Calculated properties

rev-vdW-DF2 gives SrGeBr6 (Fm-3m) a formation energy per atom of -1.1 eV per atom.